At the rev-vdW-DF2 level, a sheet of VS₂ (Cmce) (3 layers) shows a work function of 6.2 eV.

At the HSE level, a (100)-oriented RbNa₂SbO₄ surface (I4̄2m) (8.9 Å film) shows a surface energy σ of 0.5 J m⁻².

According to r²SCAN, IrRhZnAl (P4̄3m) has a cell parameter a of 5.974 Å, a ρ of 12.07 g/cm3, a mean nearest-neighbor separation of 2.574 Å and a mean bond length at the Al site for 8-fold coordination of 2.575 Å.

According to HSE, a (112̄0)-oriented V₂ZnN surface (R3̄m) (5.7 Å film) has a calculated Eg of 0.0 eV.

According to GGA-PBEsol, a neutral calcium vacancy (16-fold site) in Ca₃Ag₂Al₇ (R3̄m) (48-atom cell) has an electronic DOS in a window of about ±0.4 eV centered on the Fermi energy of 0.407 states/eV per atom.

According to PET-MAD-S 1.6 (machine-learned potential), Ca4MgTe5 (R-3m) (remark: without LO-TO splitting) has a highest phonon wavenumber at q = 0 (without LO–TO splitting) of 250 cm^-1.

According to r²SCAN, Zr₅Cu₂In (I4/mmm) has an atomic volume of 20 Å³ per atom.

According to HSE, a (001)-oriented Mg₅Pt₂ surface (C2/c) (7.5 Å film) has a calculated Eg of 0.0 eV.

According to r²SCAN, a (010)-oriented BaAg₅Zn₂ surface (Immm) (11.4 Å film) has a surface energy σ of 0.8 J m⁻².

At the HSE level, a (010)-oriented Ca₂Ni surface (Pnma) (9.9 Å film) (remark: doubtful: it includes the strain energy of another functional's geometry) shows a surface energy σ of 0.7 J m⁻².

According to DFT-LDA, a (112̄0)-oriented V₃Mo₂ surface (R3̄m) (4.2 Å film) has an electronic DOS in a window of about ±0.2 eV centered on the Fermi energy of 1.605 states/eV per atom.

According to r²SCAN, a (100)-oriented Ti₃TaW₄ surface (Cmm2) (7.9 Å film) has a mean nearest-neighbor separation of 2.617 Å, a film thickness t from the outermost nuclear positions of 6.377 Å and a shortest nearest-neighbor distance of 2.467 Å.

At the r²SCAN+SOC level, a (100)-oriented Ti₂IrGe₂ surface (P4/mnc) (9.6 Å film) (remark: doubtful: it includes the strain energy of another functional's geometry) shows a surface energy σ of 1.5 J m⁻².

According to GGA-PBEsol, Ca₃Zn₂Ge₄ (C2/m) has a ΔHf of -0.5 eV atom⁻¹.

At the HSE level, Mn3FeCo10 (Pm) shows a net magnetic moment μ of 2.2 μB/atom.

At the GGA-PBEsol level, Hf₆Ga₂N (Fm3̄m) shows a bulk modulus K of 143 GPa.